α-cristobalite SiO₂(101) slab terminated with OCH₃ at 4.9 groups/nm², reaction aniline → NHPh* + H* (by N-H scission, opening one of the surface's Si-O bonds), 1.63 nm² supercell, gas pressure 10 Pa by transition-state theory on ωB97M-V//r2SCAN+rVV10 (remark: r2SCAN+rVV10 missed its lab check on sticking probabilities; with estimated vibrations) => decadic logarithm of the rate coefficient in s⁻¹ for reaction out of the adsorbed state at 250 °C -10.0